Calculated properties

## Hf_1 on Cu(111)
RPBE results
remark: the same calculation in r2SCAN+rVV10 missed its lab check on metal adatoms
adatom adsorption energy, E_ads = E(slab+atom) − E(slab) − E(atom): -3.499 eV

## a single Co adatom on Ir(111) with a quarter monolayer of C
DFT (PBEsol) results
remark: the same calculation in r2SCAN+rVV10 missed its lab check on metal adatoms; the added element's arrangement is assumed
adatom adsorption energy, E_ads = E(slab+atom) − E(slab) − E(atom): -6.981 eV

## a single W adatom on Ta(110) with W in a quarter of its top layer
DFT (PBEsol) results
remark: the same calculation in r2SCAN+rVV10 missed its lab check on metal adatoms; the added element's arrangement is assumed
adatom adsorption energy, E_ads = E(slab+atom) − E(slab) − E(atom): -7.627 eV

## a single In adatom on monolayer MoSe2
rev-vdW-DF2 results
remark: the same calculation in r2SCAN+rVV10 missed its lab check on metal adatoms
adatom adsorption energy, E_ads = E(slab+atom) − E(slab) − E(atom): -1.168 eV

## Al adatom (single) on Al(111), top layer Al_3Mg in composition
RPBE results
remark: the same calculation in r2SCAN+rVV10 missed its lab check on metal adatoms; the added element's arrangement is assumed
adatom adsorption energy, E_ads = E(slab+atom) − E(slab) − E(atom): -2.646 eV

## Ge_1 on Ni(111)
r2SCAN+rVV10 results
remark: not checked against measurements
adatom adsorption energy, E_ads = E(slab+atom) − E(slab) − E(atom): -4.837 eV

## Ag_1 on Nb(100)
r2SCAN+rVV10 results
remark: this method missed its lab check on metal adatoms
adatom adsorption energy, E_ads = E(slab+atom) − E(slab) − E(atom): -3.215 eV

## a single S adatom on monolayer MoTe2
r2SCAN+rVV10 results
remark: not checked against measurements
adatom adsorption energy, E_ads = E(slab+atom) − E(slab) − E(atom): -2.105 eV

## single Os atom adsorbed on the bare Ta-terminated θ-TaN(0001) surface
RPBE results
remark: the same calculation in r2SCAN+rVV10 missed its lab check on metal adatoms
adatom adsorption energy, E_ads = E(slab+atom) − E(slab) − E(atom): -7.630 eV

## lone Co adatom on the W-alloyed Ru(0001) surface, with W in 25% of top-layer sites
DFT (PBEsol) results
remark: the same calculation in r2SCAN+rVV10 missed its lab check on metal adatoms; the added element's arrangement is assumed
adatom adsorption energy, E_ads = E(slab+atom) − E(slab) − E(atom): -4.913 eV

## single Si adatom on Si(100)-(2×1), with one H on each dimer atom
rev-vdW-DF2 results
remark: not checked against measurements; the adatom is metastable, as it's lower once it enters or rearranges the surface; it has partly or wholly broken a bond of the surface
adatom adsorption energy, E_ads = E(slab+atom) − E(slab) − E(atom): -2.852 eV

## a single Au adatom on bare CoSi2(111), ending in a Si-Co-Si trilayer
r2SCAN+rVV10 results
remark: this method missed its lab check on metal adatoms
adatom adsorption energy, E_ads = E(slab+atom) − E(slab) − E(atom): -4.160 eV

## In/MgO(100) (single adatom, bare surface)
DFT (PBEsol) results
remark: the same calculation in r2SCAN+rVV10 missed its lab check on metal adatoms
adatom adsorption energy, E_ads = E(slab+atom) − E(slab) − E(atom): -0.767 eV

## single tin atom on the TiN(111) surface capped by a full NH monolayer at the lattice sites of the next nitrogen layer
RPBE results
remark: the same calculation in r2SCAN+rVV10 missed its lab check on metal adatoms; an idealized termination
adatom adsorption energy, E_ads = E(slab+atom) − E(slab) − E(atom): -1.713 eV

## S_1 on W(110)
r2SCAN+rVV10 results
remark: not checked against measurements
adatom adsorption energy, E_ads = E(slab+atom) − E(slab) − E(atom): -6.609 eV

## a single Re adatom on Au(100)
r2SCAN+rVV10 results
remark: this method missed its lab check on metal adatoms; the adatom is metastable, as it's lower once it enters or rearranges the surface
adatom adsorption energy, E_ads = E(slab+atom) − E(slab) − E(atom): -3.913 eV

## a single Mn adatom on Ti(0001)
DFT (PBEsol) results
remark: the same calculation in r2SCAN+rVV10 missed its lab check on metal adatoms; the program warned about an electronic state; functionals disagree on its spin
adatom adsorption energy, E_ads = E(slab+atom) − E(slab) − E(atom): -3.689 eV

## N/α-quartz SiO2(0001) (single adatom, bare siloxane-terminated surface)
rev-vdW-DF2 results
remark: not checked against measurements; the adatom is metastable, as it's lower once it enters or rearranges the surface
adatom adsorption energy, E_ads = E(slab+atom) − E(slab) − E(atom): -0.074 eV

## single Ti adatom on monolayer MoS2 under 1.5% of biaxial tension
DFT (PBEsol) results
remark: the same calculation in r2SCAN+rVV10 missed its lab check on metal adatoms; the adatom is metastable, as it's lower once it enters or rearranges the surface; functionals disagree on its spin
adatom adsorption energy, E_ads = E(slab+atom) − E(slab) − E(atom): -3.323 eV

## a single Ti adatom on Pt(111) under 3% of biaxial compression
RPBE results
remark: the same calculation in r2SCAN+rVV10 missed its lab check on metal adatoms
adatom adsorption energy, E_ads = E(slab+atom) − E(slab) − E(atom): -6.147 eV

## isolated Os adatom on a 1T-PtSe2 monolayer
r2SCAN+rVV10 results
remark: this method missed its lab check on metal adatoms; the adatom is metastable, as it's lower once it enters or rearranges the surface; functionals disagree on its spin
adatom adsorption energy, E_ads = E(slab+atom) − E(slab) − E(atom): -3.363 eV

## adsorbed Pt monomer on compressively strained Rh(111) (1.5%, biaxial)
DFT (PBEsol) results
remark: the same calculation in r2SCAN+rVV10 missed its lab check on metal adatoms
adatom adsorption energy, E_ads = E(slab+atom) − E(slab) − E(atom): -5.200 eV

## In/AlN(10-10) (single adatom, bare surface)
DFT (PBEsol) results
remark: the same calculation in r2SCAN+rVV10 missed its lab check on metal adatoms
adatom adsorption energy, E_ads = E(slab+atom) − E(slab) − E(atom): -2.052 eV

## Fe/TiC(100) (single adatom, bare surface)
r2SCAN+rVV10 results
remark: this method missed its lab check on metal adatoms
adatom adsorption energy, E_ads = E(slab+atom) − E(slab) − E(atom): -3.020 eV

## isolated Re adatom on a 1T-ZrS2 monolayer
HSE06+D3(BJ)//r2SCAN+rVV10 results
remark: the same calculation in r2SCAN+rVV10 missed its lab check on metal adatoms
adatom adsorption energy, E_ads = E(slab+atom) − E(slab) − E(atom): -4.042 eV